SrS(100) contacted by Cu(111) was studied in r2SCAN+rVV10 with HSE06 band edges (remark: this method failed a lab check: a barrier's change between two metals on one substrate), where its Φ$_{Bn}$ equals 0.925 eV and its Φ$_{Bp}$ equals 2.49 eV.

the interface between Y(0001) and bixbyite-structured Sc$_{2}$O$_{3}$(110) was studied in r2SCAN+rVV10 with HSE06 band edges, where its Φ$_{Bn}$ equals 1.02 eV.

Within r2SCAN+rVV10 with HSE06 band edges, tetragonal GeO$_{2}$(101) contacted by Ti$_{2}$GaC(0001) (remark: this method failed a lab check: a barrier's change between two metals on one substrate) is found to have a Φ$_{Bn}$ of 1.05 eV and a Φ$_{Bp}$ of 2.70 eV.

amorphous Al0.6Ta0.4O1.9 on GaN was studied in r2SCAN with hybrid band edges (remark: a learned potential made the glass; this method failed a lab check: barrier for electrons), where its electron injection barrier equals 2.06 eV.

the interface between Cr(110) and M′-fergusonite-structured YTaO$_{4}$(010) was studied in r2SCAN+rVV10 with HSE06 band edges, where its Φ$_{Bn}$ equals 1.15 eV.

Within r2SCAN+rVV10 with HSE06 band edges, K$_{2}$Te(111) contacted by Pt(111), lattice match 2 (remark: this method failed a lab check: a barrier's change between two metals on one substrate) is found to have a Φ$_{Bn}$ of 0.175 eV and a Φ$_{Bp}$ of 2.61 eV.

the interface between Pt(001) and SiO$_{2}$(0001) (quartz type) was studied in r2SCAN+rVV10 with HSE06 band edges, where its Φ$_{Bn}$ equals 3.32 eV. Experimentally, Pt on SiO2 (amorphous) has a Schottky barrier for electrons of 4.4 eV (film).

Within r2SCAN+rVV10 with HSE06 band edges, a Sb(01$\bar{1}$2) contact to MoSi$_{2}$N$_{4}$ monolayer (remark: this method failed a lab check: a barrier's change between two contacts, against spectra) is found to have a Φ$_{Bn}$ of 0.485 eV and a Φ$_{Bp}$ of 1.89 eV.